Task: estimate the r2SCAN+rVV10 result for HfI₄-adsorbed hydroxylated m-HfO₂ (-111) surface, 2.3 bridging and 2.3 terminal OH groups/nm² (adsorbed without dissociation, 0.76/nm²) (remark: at best metastable, as a reacted form is lower in r2SCAN+rVV10; a bond of the surface opens).
Answer: adsorbate net charge from Bader analysis -0.08 e and vacuum level shift upon adsorption 0.38 eV

Q: What does r2SCAN+rVV10 give for SiMe3(OH) adsorbed on bare Rh(111) (coverage 1.01 per nm², intact)?
A: The adsorbate net charge from Bader analysis is 0.04 e and the ΔΦ is -1.14 eV.

Q: What does r2SCAN+rVV10 give for Cu(111) with adsorbed HNO₃ and no other surface species or termination layer (adsorbed without dissociation, 1.14/nm²) (remark: at best metastable, as a reacted form is lower in r2SCAN+rVV10)?
A: The adsorbate net charge from Bader analysis is -1.17 e and the ΔΦ is -0.03 eV.

Q: What does rev-vdW-DF2 give for Ir(CF₃C(O)CC(CF₃)O)(CO)₂ adsorbed on the Ir(111) surface?
A: The q_ads (Bader) is -0.73 e, the Δφ on adsorption at 1.61 nm² per adsorbate is 0.22 eV and the upper end of the adsorbate's harmonic vibrational spectrum is 2019 cm⁻¹.